Within DFT (r2SCAN), the (113) face of iron silicide Fe₁₃Si₂ [P-1] is found to have a surface energy per unit area of 2.4 J m⁻². The (001) face of As1 Cu1 Ga2 Se2 [I-4m2] was studied in r2SCAN+rVV10, where its surface energy per unit area equals 0.5 J m⁻². Within DFT (r2SCAN), the (010) face of calcium magnesium tungsten oxide Ca₂MgWO₆ [P2₁/c] is found to have a surface energy per unit area of 1.2 J m⁻². The (001) face of hafnium titanium carbide Hf₂Ti₃C₄ [C2/m] was studied in DFT (r2SCAN), where its surface energy per unit area equals 2.3 J m⁻². Within r2SCAN+rVV10, the (111) surface of Ta5W3 [P4/mmm] is found to have a surface energy per unit area of 3.4 J m⁻². The (331) face of zirconium telluride Zr₇Te [Fm-3m] was studied in DFT (r2SCAN), where its surface energy per unit area equals 1.6 J m⁻². The (10-14) face of sodium hafnium tungsten oxide Na₂HfWO₆ [R-3] was studied in DFT (r2SCAN) (remark: perhaps lowered by a distortion), where its surface energy per unit area equals 1.2 J m⁻². The (100) face of ordered Sr₀.₂₅Ca₀.₇₅O [Pm-3m] was studied in DFT (r2SCAN), where its surface energy per unit area equals 0.7 J m⁻².